Simulation summary

We ran mTASK on the (110) surface of TiV2Ru (space group F-43m) (4.2 Å film) and found that its electron work function is 3.8 eV. We ran r²SCAN+SOC on bismuth-site molybdenum in Bi3Pt2Te (space group P-3, trigonal) (1 of 18 replaced) and found that its near-Fermi-level density of states (DOS, window half-width ≈ 0.4 eV) is 0.450 states/eV per atom. We ran r²SCAN+D3(BJ) on Al3Ga3B2P8 (space group R3m, rhombohedral) and found that its calculated width of the largest electronic gap close to EF is 0.991 eV and its calculated energy gap between occupied and unoccupied states is 0.991 eV. We ran TASK on CrSr2N3(001) (space group P-1, triclinic) (slab thickness = 12.1 Å) and found that its ionization energy is 2.7 eV. We ran MACE-MPA-0 (machine-learned potential) on Pt substituting for Ag in Au2AgSn (space group P4/mmm) (1 in 8) and found that its substitutional energy is -0.1 eV. We ran PET-OMat-S (machine-learned potential) on Cu4C4N4SeS3 (space group R3m, rhombohedral) and found that its cell volume per atom is 18 Å³/atom. When the (11-20) surface of Zr3VIn2C2 (space group P3m1) (6.5 Å film) is calculated with r²SCAN+D3(BJ)-ATM (remark: doubtful: it includes the strain energy of another functional's geometry), the surface energy γ is 2.1 J m⁻². When the (010) surface of TlHfSe2Cl (space group P21/m) (11.3 Å film) is calculated with HSE, the calculated minimum direct energy gap is 2.435 eV. When a (110) film of IrCoCuAl (about 8 Å thick, with Ru for the outermost Al) is calculated with DFT-LDA, the near-Fermi-level density of states (DOS, window half-width ≈ 0.2 eV) is 1.288 states/eV per atom, the spin polarisation of the electronic states near the Fermi level is -11.78 % and the largest on-site spin moment is 1.296 μB. We ran AM05 on neutral antisite aluminum on the arsenic sublattice (next to 2 Al and 2 Ga) in AlGa3As4 (space group Pmm2, orthorhombic) (simulation box of 32 atoms) (remark: doubtful: the moment doesn't fit the electron count, so bands are partly filled on this k-mesh) and found that its net spin magnetic moment per cell is 0.884 μB and its largest on-site spin moment is 0.261 μB. When neutral interstitial gallium in Ga3In3AsSb5 (space group Cm, monoclinic) (simulation box of 36 atoms) is calculated with r²SCAN, the near-Fermi-level density of states (DOS, window half-width ≈ 0.4 eV) is 0.135 states/eV per atom. We ran GGA-PBEsol on selenium-site bismuth in Ag3NO3Se (space group R3c, rhombohedral) (1 of 4 replaced) (remark: doubtful: the moment doesn't fit the electron count, so bands are partly filled on this k-mesh) and found that its net spin magnetic moment per cell is 0.525 μB and its largest on-site spin moment is 0.060 μB. When gallium-site silicon in Ga2Ti6C (space group Fm-3m, cubic) (1 of 8 replaced) is calculated with GGA-PBEsol, the near-Fermi-level density of states (DOS, window half-width ≈ 0.4 eV) is 1.068 states/eV per atom and the largest on-site spin moment is 0.138 μB. We ran PET-MAD-S 1.6+D3(BJ) (machine-learned potential) on InGa3BP5 (space group R3m) and found that its lowest zone-centre optic mode frequency (negative when imaginary) is 47.89 1/cm. We ran SOGGA11 on As substituting for O in double perovskite Sr2AlTaO6 (space group Fm-3m) (1 in 24) and found that its net spin magnetic moment per cell is 1 μB and its largest on-site spin moment is 0.273 μB. When Sr2Al3 (space group Cmcm) is calculated with GGA-PBEsol, the formation energy per atom is -0.2 eV/atom. When BaSeS (space group Cc, monoclinic) is calculated with GGA-PBEsol (remark: doubtful), the low-frequency dielectric constant is 12. When In5CP4 (space group I4/m, tetragonal) is calculated with GGA-PBEsol, the cell volume per atom is 19 Å³/atom. When a neutral Cr vacancy in TaCrAlC (space group P-6m2) (32-atom cell) is calculated with GGA-PBEsol (remark: doubtful), the net spin magnetic moment per cell is 0.000 μB. When VK2Cl3F(010) (space group Immm, orthorhombic) (slab thickness = 7.3 Å) is calculated with LDA+U (remark: not the ground state), the largest on-site spin moment is 2.820 μB. We ran GGA-PBEsol on InPd2Pu2(100) (space group P4/mbm, tetragonal) (slab thickness = 7.4 Å) (remark: not the ground state) and found that its net magnetic moment μ is 2.3 μB/atom. We ran HSE on SrMgAl4 (space group P6/mmm) (remark: doubtful: it includes the strain energy of another functional's geometry) and found that its formation energy per atom is -0.2 eV/atom. We ran HSE on Hf2CN4 (space group P-3m1, trigonal) and found that its calculated minimum direct energy gap is 3.837 eV. We ran GGA-PBEsol on neutral interstitial aluminum in Al5Mg7Ba (space group Cm, monoclinic) (simulation box of 26 atoms) and found that its near-Fermi-level density of states (DOS, window half-width ≈ 0.4 eV) is 0.409 states/eV per atom. When MoSnO4(110) (space group I41md, tetragonal) (slab thickness = 4.7 Å) is calculated with r²SCAN (remark: not the ground state), the net magnetic moment μ is 0.0 μB/atom. We ran GGA-PBEsol on selenium-site arsenic (site 5 of 6) in ZnHg2Cd3Se6 (space group Pm, monoclinic) (1 of 12 replaced) (remark: doubtful) and found that its net spin magnetic moment per cell is 0.200 μB and its largest on-site spin moment is 0.046 μB. We ran rMS-RPBEl on Al4Fe5Si (space group P4/mmm, tetragonal) and found that its net magnetic moment μ is 0.3 μB/atom. When a neutral lanthanum-site vacancy in GaPdLaN (space group P4/nmm, tetragonal) (32-site supercell, all Δμ = 0 relative to the elemental phases) is calculated with GGA-PBEsol, the formation enthalpy is 4.5 eV. When a neutral cerium-site vacancy in RuCeSiH (space group P4/nmm, tetragonal) (32-site supercell, all Δμ = 0 relative to the elemental phases) is calculated with GGA-PBEsol, the formation enthalpy is 4.4 eV. We ran mBEEF on Cd6Zn4SeSTe8 (space group P1, triclinic) and found that its directionally averaged hole effective mass (harmonic mean) is 0.246 m_0. When Ta3NbO8F4 (space group Pmm2) is calculated with SevenNet-0 (machine-learned potential), the energy relative to the composition-weighted average of TaO2F and NbO2F in their Imma forms is -1.389 meV atom⁻¹. When ZnBa2(110) (space group I4/mmm, tetragonal) (slab thickness = 11.5 Å) is calculated with HSE, the calculated energy gap is 0.0 eV.